Computed values

InOsHf2 (P4/mmm) by r²SCAN (remark: doubtful) => density of states within about 0.2 eV of the Fermi energy 0.632 states/eV per atom, ⟨vF⟩ 3.178 10⁵ m/s
Pd2Ti (I4/mmm) by HSE12s => density of states within about 0.2 eV of the Fermi energy 0.438 states/eV per atom, ⟨vF⟩ 4.587 10⁵ m/s
Mo3V3Sb2 (R32) by HSE => density of states within about 0.2 eV of the Fermi energy 0.418 states/eV per atom
ScTe (P63/mmc), +1.5% biaxial strain in the (10-10) plane by WC => density of states within about 0.2 eV of the Fermi energy 0.559 states/eV per atom, ΔE vs. the undeformed cell 3.199 meV per atom, ⟨σ∥⟩ (tension positive) 1.548 GPa
GaAlPt2Rh (Cmmm), (100) plane strained biaxially by +2.4% by GGA-PBEsol => density of states within about 0.2 eV of the Fermi energy 0.303 states/eV per atom, ΔE vs. the undeformed cell 14.85 meV per atom, ⟨σ∥⟩ (tension positive) 6.790 GPa
Mo5WN3 (P3m1) by DFT-LDA => density of states within about 0.2 eV of the Fermi energy 0.558 states/eV per atom
Cu3MoSe4 (P-43m) by GGA-PBEsol => density of states within about 0.2 eV of the Fermi energy 0.841 states/eV per atom, polycrystalline shear modulus in the Voigt-Reuss-Hill approximation 17.17 GPa, Hill-averaged Young's modulus 44.42 GPa, stiffness matrix element C11 56.70 GPa, stiffness matrix element C12 25.37 GPa, stiffness matrix element C44 18.26 GPa
Mn3Nb2Ti (P4/mmm), under uniaxial strain of +3.6% in the [001] direction by GGA-PBEsol (remark: doubtful: the average over energy may be far from the value at the Fermi level itself, and can even change the other way) => density of states within about 0.2 eV of the Fermi energy 0.766 states/eV per atom
Ge7Si2C (R3m) by GGA-PBEsol => density of states within about 0.2 eV of the Fermi energy 0.096 states/eV per atom
HfPt7 (Fm-3m) by r²SCAN => density of states within about 0.2 eV of the Fermi energy 0.975 states/eV per atom
Ni3Pt2Co2 (C2/m) by GGA-PBEsol => density of states within about 0.2 eV of the Fermi energy 1.058 states/eV per atom, spin polarization around the Fermi energy -67.59 %, polycrystalline shear modulus in the Voigt-Reuss-Hill approximation 108.6 GPa, Hill-averaged Young's modulus 283.8 GPa, highest spin magnetic moment among all atomic sites 1.815 Bohr magnetons, VRH Poisson's ratio 0.307
GaZnFe4N2 (P-6m2) by r²SCAN => density of states within about 0.2 eV of the Fermi energy 0.423 states/eV per atom, spin polarization around the Fermi energy -6.46 %, polycrystalline shear modulus in the Voigt-Reuss-Hill approximation 77.84 GPa, Hill-averaged Young's modulus 196.5 GPa, stiffness matrix element C11 258.1 GPa, stiffness matrix element C12 81.57 GPa